{"compound": "amorphous SiO2 with 4.1 OH per 100 Å² of surface", "system": "MoO2Cl2 adsorbed on a full inhibitor layer of ethanol (bound by EtOH + OH* → C2H5O* + H2O; 3.4 per nm²), less one molecule per cell,, 1.45 nm² supercell", "method": "rev-vdW-DF2//r²SCAN+rVV10", "remark": "not checked against measurements; one patch of a glass that a learned potential made; the slab has a lower form", "adsorption energy of the intact molecule, negative when bound [eV]": -0.55}